Ni3Sn-type Ti$_{3}$In(0001) surface, 4.7 Å film / DFT (PBE) (remark: doubtful: it includes the strain energy of another functional's geometry) / E$_{surf}$: 1.59 J/m2
LuAl$_{3}$(0001) surface (P6$_{3}$/mmc), 9.2 Å film / r2SCAN meta-GGA / E$_{surf}$: 1.37 J/m2
B$_{2}$NP(11$\bar{2}$0) surface (P3m1), 10.1 Å film / DFT (PBEsol) / E$_{surf}$: 0.03 J/m2
TiTaSi$_{4}$(0 1 0) surface (Amm2), 7.1 Å film / DFT (PBE) (remark: doubtful: it includes the strain energy of another functional's geometry) / E$_{surf}$: 1.79 J/m2
HfPtSi$_{2}$(0 1 0) surface (Pmc2$_{1}$), 13.6 Å film / DFT (PBE) (remark: doubtful: it includes the strain energy of another functional's geometry) / E$_{surf}$: 2.40 J/m2
WHfO$_{4}$(1 0 0) surface (Pmn2$_{1}$), 7.6 Å film / PET-MAD-S 1.6 (machine-learned potential) / E$_{surf}$: 1.59 J/m2
VW2Ge2Si4 (Fmmm), (010) surface, 4.0 Å film / PET-MAD-S 1.6 (machine-learned potential) / E$_{surf}$: 1.76 J/m2
ordered PtGe$_{0.5}$Si$_{0.5}$(0 0 1) surface (P2$_{1}$), 10.9 Å film / DFT (PBEsol) / E$_{surf}$: 0.93 J/m2
zinc-blende cadmium monosulfide(1 1 0) surface, 16.5 Å film / PET-OMat-S (machine-learned potential) / E$_{surf}$: 0.35 J/m2
SrAu$_{2}$(11$\bar{2}$0) surface (P6/mmm), 4.8 Å film / SevenNet-l3i5 (machine-learned potential) / E$_{surf}$: 0.56 J/m2
ZrSiC$_{2}$(11$\bar{2}$0) surface (R3m), 8.3 Å film / PET-OMAD-S (machine-learned potential) / E$_{surf}$: 1.34 J/m2
Ti$_{2}$CN(11$\bar{2}$0) surface (R$\bar{3}$m), 4.5 Å film / DFT (PBEsol) / E$_{surf}$: 3.62 J/m2
ordered Ta$_{0.5}$Nb$_{0.5}$(1 0 0) surface (P2$_{1}$/m), 8.4 Å film / vdW-DF-C09 (remark: doubtful: it includes the strain energy of another functional's geometry) / E$_{surf}$: 3.09 J/m2
ordered Cs$_{0.5}$Rb$_{0.5}$O(1 0 0) surface (Imm2), 4.2 Å film / SevenNet-0 (machine-learned potential) / E$_{surf}$: 0.22 J/m2
Sr2PbO4-type dicadmium stannate(0 1 0) surface, 14.9 Å film / DFT-LDA (remark: doubtful: it includes the strain energy of another functional's geometry) / E$_{surf}$: 1.31 J/m2
Mg$_{2}$AsCl(11$\bar{2}$0) surface (R3m), 8.7 Å film / RPBE (remark: doubtful: it includes the strain energy of another functional's geometry) / E$_{surf}$: 0.27 J/m2
NbSiC2 (R3m), (11-20) surface, 8.0 Å film / SevenNet-l3i5 (machine-learned potential) / E$_{surf}$: 1.65 J/m2
Sn$_{2}$CGe(11$\bar{2}$0) surface (R3m), 7.7 Å film / DFT-LDA / E$_{surf}$: 0.73 J/m2
ZrO2 (P42/nmc), (100) surface, 3.6 Å film / DFT (PBE) / E$_{surf}$: 0.77 J/m2 [measured: ZrO2 (tetragonal, P42/nmc): mean surface energy 0.9 J/m² (nanostructure, surface enthalpy, nanocrystalline samples, area from XRD crystallite size, oxide melt solution calorimetry)]
xenotime-type scandium orthoarsenate(1 1 0) surface, 9.7 Å film / DFT (PBE) / E$_{surf}$: 0.69 J/m2
B1 titanium(IV) carbide(1 1 0) surface, 12.3 Å film / DFT (PBEsol) (remark: doubtful: it includes the strain energy of another functional's geometry) / E$_{surf}$: 3.94 J/m2 [measured: TiC (Fm-3m): mean surface energy 1.19 J/m² (polycrystal)]
Cd2SSe (R-3m), (11-20) surface, 8.0 Å film / DFT (PBE) / E$_{surf}$: 0.42 J/m2
GaAlSe3 (Cc), (010) surface, 13.7 Å film / DFT (PBEsol) (remark: doubtful: it includes the strain energy of another functional's geometry) / E$_{surf}$: 0.39 J/m2
Ru$_{3}$Co(1 0 0) surface (Imm2), 8.0 Å film / DFT (PBE) (remark: doubtful: it includes the strain energy of another functional's geometry) / E$_{surf}$: 3.17 J/m2
ZrWC$_{2}$(11$\bar{2}$0) surface (P$\bar{6}$m2), 6.1 Å film / PET-OMAD-S (machine-learned potential) / E$_{surf}$: 2.66 J/m2
Ta$_{2}$NbAl$_{9}$(1 0 0) surface (C2/m), 6.8 Å film / DFT-LDA / E$_{surf}$: 1.94 J/m2
InPb4Te5 (I4/mmm), (110) surface, 6.4 Å film / r2SCAN meta-GGA (remark: doubtful: it includes the strain energy of another functional's geometry) / E$_{surf}$: 0.16 J/m2
ordered Ba$_{0.5}$Sr$_{0.5}$Zr$_{0.5}$Ti$_{0.5}$O$_{3}$(1 0 0) surface (I$\bar{4}$), 8.6 Å film / rigid-ion Morse (force field) (remark: doubtful) / E$_{surf}$: 1.83 J/m2
YRu$_{2}$Si$_{2}$(1 0 0) surface (I4/mmm), 6.2 Å film / DFT (PBEsol) / E$_{surf}$: 2.46 J/m2
wurtzite cadmium(II) telluride(10$\bar{1}$0) surface, 7.9 Å film / DFT-LDA / E$_{surf}$: 0.31 J/m2
α-cristobalite silicon(IV) oxide(0 0 1) surface (P4$_{1}$2$_{1}$2), 10.7 Å film / DFT (PBE) / E$_{surf}$: 1.89 J/m2 [measured: SiO2 (phase not stated): mean surface energy 0.2577 J/m² (powder, filler surface in air, sum of dispersion and polar components, gravimetric wetting measurement)]
rock-salt KCl (Fm-3m), (001) surface, 15.6 Å film / PBE+D3 (remark: doubtful: it includes the strain energy of another functional's geometry) / E$_{surf}$: 0.23 J/m2 [measured: surface energy 0.11 J/m² (single crystal, (001) face, 298 K, in air, cleavage)]